isolated slab with 6 metal-atom layers built from bulk ferroelectric Pca21 ZrO2 in the (111) orientation, polar c axis, 1×2 cell, 2 OH⁻ on the P+ face and 2 H⁺ on the P− face, 2 Al_Zr + 1 V_O per 92 Å² cell, Al in the outermost cation layer of the P− face / r²SCAN on r²SCAN+rVV10 geometries (remark: not checked against measurements; includes a lasting rearrangement of the host; sensitive to the arrangement of H) / E_vac offset change vs. undoped film (P+ face minus P− face): -0.13 eV